Computed values

the YPd₃Au₄ (010) surface [No. 71] (film thickness 10.3 Å) was studied in DFT-r2SCAN, where its mean nearest-neighbour (NN) spacing equals 2.837 Å, its film thickness t from the outermost nuclear positions equals 8.494 Å and its closest atom–atom distance equals 2.786 Å.
Within RS-DDH, CNAS (Ca₃Al₃Si₂NbO₁₄) is found to have a theoretical maximum gap around the Fermi energy of 7.052 eV and a theoretical energy of the lowest unoccupied state relative to the highest occupied state of 7.052 eV.
Within PBEsol+U, the (100) surface plane of rubidium tetrachlorochromate(II) [No. 139] (film thickness 9.9 Å) is found to have a theoretical electronic band gap of 0.00 eV.
A V_Zn⁰ center (site 2 of 7) in MgZn₇S₇Se [No. 156] (supercell of 48 atoms) was studied in DFT-r2SCAN (remark: doubtful: the moment doesn't fit the electron count, so bands are partly filled on this k-mesh), where its total magnetic moment per cell equals 0.953 Bohr magnetons and its largest local magnetic moment (spin contribution) equals 0.213 Bohr magnetons.
Within PET-OMat-S (machine-learned potential), a Heᵢ⁰ center in Bi₂AsTe [No. 166] (32 atoms per supercell, pure elements as reference) is found to have a formation energy E_f of 0.71 eV.
NbPt₂Pd₆ [No. 12] was studied in PET-OMAD-S (machine-learned potential), where its ΔH_f equals -0.34 eV per atom.
Within HSE03, the SrHgSn (11-20) surface [No. 186] (film thickness 4.9 Å) is found to have an ionization potential (IP) of 3.20 eV.
the KAuTe₂ (100) surface [No. 127] (film thickness 16.1 Å) was studied in revTPSS, where its CBM depth below vacuum equals 4.20 eV.
Ge substituting for Bi in CaAuBi [Cmc21] (1 in 8) was studied in DFT-PBEsol, where its density of electronic states g(E) within roughly 0.4 eV on either side of the Fermi level equals 0.145 states/eV per atom.
Hf2VGe2 [P4/mbm] was studied in mBEEF, where its ΔH_f equals -0.64 eV per atom.
Within DFT-r2SCAN, a Siᵢ⁰ center in Si₇C₅Ge₂ [No. 44] (28 atoms per supercell, pure elements as reference) is found to have a formation energy E_f of 3.25 eV.
A Zn_La⁰ center in La₂RuZn₃ [No. 166] (24 atoms per supercell, pure elements as reference) was studied in r²SCAN-L (remark: doubtful: it includes the strain energy of another functional's geometry), where its formation energy E_f equals 0.46 eV.
YbPdCu₄ [No. 216] was studied in SOGGA11, where its density of electronic states g(E) within roughly 0.4 eV on either side of the Fermi level equals 0.318 states/eV per atom.
CsAsS₃ [No. 71] was studied in MS1, where its hole conductivity effective mass (directional harmonic mean) equals 1.635 m_e.
the Mg₂PdAl (0001) surface [No. 194] (film thickness 12.9 Å) was studied in DFT-HSE06, where its theoretical electronic band gap equals 0.00 eV.
Within DFT-PBEsol, the MgSc₂Au₂ (100) surface [No. 127] (film thickness 11.5 Å) (remark: doubtful: the cells may differ in a second way, such as a distortion that only some of them made, so their differences needn't come from the stated change) is found to have a density of electronic states g(E) within roughly 0.2 eV on either side of the Fermi level of 0.771 states/eV per atom.